* Ga4Te3Se3 (P1): r2SCAN+rVV10 formation energy from the elements -0.5 eV atom⁻¹
* Ag2CaSi2 (P4/nmm, No. 129): r2SCAN total magnetic moment per atom 0.0 Bohr magnetons per atom
* Ga3GeSbAs2 (Imm2), (010) surface: r2SCAN+rVV10 (remark: may be polar) surface formation energy 0.8 J m-2
* Be2TeSe (I-42d, No. 122), (102) slab: r2SCAN+rVV10 surface formation energy 0.6 J m-2
* Bi4GeSe7 (P-3m1, No. 164): r2SCAN with the gap of HSE06, with independent particles extinction coefficient k of the film at 248 nm 2.62, film refractive index at 248 nm 0.80
* Au7Cs3 (Cmmm, No. 65): r2SCAN+rVV10 total magnetic moment per atom 0.0 Bohr magnetons per atom
* CaPd3B (R3m): r2SCAN bulk modulus B0 133 GPa
* CsSbS2 (C2/c, No. 15): the static χ⁽²⁾, static, by perturbation theory largest static nonlinear optical coefficient d for parallel polarisations 0.00 pm/V, powder average of the second-order non-linear coefficient d at zero frequency 0.00 pm/V
* WO2 (I4/m, No. 87), treated as non-magnetic: HSE06 calculated band-gap energy 1.4 eV
* HBO2 (P1, No. 1): r2SCAN maximum electromechanical coupling coefficient k_t² 20.0 %, largest d33 over all crystal orientations 11.3 pC/N, maximum longitudinal piezoelectric constant e33 1.75 C/m2, largest thin-film transverse piezoelectric coefficient e31,f 1.32 C/m2, highest longitudinal piezoelectric g constant 152.1 mV m/N, highest thin-film figure of merit for energy harvesting (e31,f²/ε) 30.5 GPa
* GaIn4N5 (I-4, No. 82): r2SCAN+rVV10 density ρ 6.84 g cm⁻³, E_compound − E_competing phases 27 meV per atom, cohesion energy 4.00 eV atom⁻¹
* MnFeSi2 (P21): r2SCAN elastic shear modulus 119 GPa, elastic modulus 295 GPa
* Ta6Sr3Si4O26 (P-62m, No. 189): r2SCANh, of the electrons alone, at long wavelengths birefringence magnitude 0.144, refractive index 1.899
* Ba2La4Mg3HfTa2O18 (P21/c): r2SCAN formation energy from the elements -3.5 eV atom⁻¹
* Ge3SiO8 (Pmmm, No. 47): r2SCAN bulk modulus B0 267 GPa
* OsB (P-6m2): r2SCAN lowest plasma energy ħω_p over all polarisations 5.10 eV, second-highest principal plasma energy divided by the highest 1, solar absorptance αs (flat surface) 49 %, daylight transmittance at a film thickness of 10 nm 42 %, plasmonic quality factor −ε1/ε2 at 633 nm 0.00, reflectance at 633 nm 30 %
* Co2CaSrN2 (Pmma, No. 51), temperature: 300: Boltzmann equation in PET-OMat, on a structure that the potential relaxed and DFT didn't off-diagonal fraction κOD/κL at 300 K (phonon Boltzmann transport, MLFF) 1.62 %, relative weight of the four-phonon channel in the scattering of phonons that carry heat, from MLIP-based Boltzmann transport at 300 K 12.4 %, cutoff MFP giving half of the total lattice thermal conductivity at 300 K by the BTE with a machine-learned force field 23.8 nm, κL along a at 300 K (MLIP, BTE) 5.81 W/mK, lattice thermal conductivity along the b axis at 300 K from the Boltzmann transport equation with a machine-learning potential 45.96 W/mK, κL along c at 300 K (MLIP-BTE) 4.16 W/mK
* BiAgLi2 (F-43m, No. 216): the RPA on the rivals' mixture (on r2SCAN's orbitals) ΔE_RPA relative to the competing phase mixture 15 meV per atom
* CdAu2O4 (I41/a), temperature: 300, grain: 50: Boltzmann equation in PET-MAD, on a structure that the potential relaxed and DFT didn't mean phonon thermal conductivity κph at 300 K and 50 nm grain size from the Boltzmann transport equation with a machine-learned interatomic potential 3.86 W/mK
* BeGeP2 (Pna21): r2SCAN κph,a (300 K, r2SCAN BTE) 52.62 W/mK, lattice thermal cond. κ_latt ∥ b (T = 300 K, r2SCAN, Boltzmann eq.) 52.72 W/mK, phonon thermal conductivity along the c axis at 300 K from r2SCAN Boltzmann transport calculations 52.32 W/mK, mean free path above which phonons carry half of the heat at 300 K (Boltzmann transport, r²SCAN) 473.3 nm, average LTC at 300 K excluding isotope scattering, from r2SCAN Boltzmann transport calculations 62.53 W/mK, fractional four-phonon contribution to the inverse lifetime of heat-carrying phonons at 300 K from Boltzmann transport theory at the r2SCAN level 4.9 %
* Al2Ti3Si2O13 (P312), temperature: 300: r2SCAN largest principal value of the r2SCAN BTE lattice thermal conductivity tensor at 300 K 8.78 W/mK, average LTC at 300 K excluding isotope scattering, from r2SCAN Boltzmann transport calculations 8.06 W/mK, fractional four-phonon contribution to the inverse lifetime of heat-carrying phonons at 300 K from Boltzmann transport theory at the r2SCAN level 5.0 %, mean free path above which phonons carry half of the heat at 300 K (Boltzmann transport, r²SCAN) 105.1 nm, κph,a (300 K, r2SCAN BTE) 8.78 W/mK, lattice thermal cond. κ_latt ∥ b (T = 300 K, r2SCAN, Boltzmann eq.) 8.78 W/mK
* LaOSe (P2_1/c, No. 14): HSE06 calculated band-gap energy 1.5 eV
* SnTh2N2 (I4/mmm, No. 139): r2SCAN+rVV10 signed spin polarisation of the current (majority +, minority −) 0.00 %, root-mean-square band velocity at EF 4.82 10⁵ m/s, lowest plasma frequency ωp along any direction 1.69 eV, ρλ 18.3 10⁻¹⁶ Ω m², ρλ along the best axis 14.0 10⁻¹⁶ Ω m², ρ0λ along the worst transport axis 46.9 10⁻¹⁶ Ω m²
* MgCd7Te8 (F-43m): r2SCAN high-frequency dielectric constant ε∞ 7.08
* V2O5 (Pmmn): a calculation of effective masses (r2SCAN on HSE06's structure, without spin-orbit coupling) direction-averaged hole mass 6.90 mₑ, mh* along the lightest direction 4.32 mₑ, hole effective mass in the heaviest direction 14.3 mₑ, valence-band DOS effective mass 13.43 mₑ, vertical energy spacing from the valence band edge to the next band below 0.01 eV, minimum energy spacing between the highest and second-highest valence bands near the band edge 0.00 eV
* TaO5As (C2, No. 5): r2SCAN bulk modulus B0 78 GPa
* PbZnCs2 (P6_3/mmc, No. 194), (0001) slab: r2SCAN work function Φ 1.7 eV
* Co3Fe (P4/mmm, No. 123): r2SCAN density ρ 8.63 g cm⁻³, E_compound − E_competing phases 15 meV per atom, cohesion energy 4.81 eV atom⁻¹, density of states at the Fermi energy 0.85 per eV per atom
* KNaAuSb (Pmmn), (011) surface: r2SCAN+rVV10 (remark: may be polar) surface formation energy 0.5 J m-2
* AlRuRe (P4mm, No. 99): r2SCAN TD-DFT reflectivity R at λ = 58.4 nm 28.8 %, TD-DFT reflectivity R at λ = 30.4 nm 0.52 %, TDDFT absorption depth at 58.4 nm 5.9 nm, TDDFT absorption depth at 30.4 nm 29.9 nm
* V2Ti2O9 (C2/c, No. 15), gap: HSE06, wavelength: 248, period: 100, width: 30, height: 150: r2SCAN with the gap of HSE06, with independent particles film refractive index at 248 nm 2.85, extinction coefficient k of the film at 248 nm 1.76
* ZnAu4Sr (P-6m2, No. 187): r2SCAN, from the Fermi surface average Drude plasma frequency 5.99 eV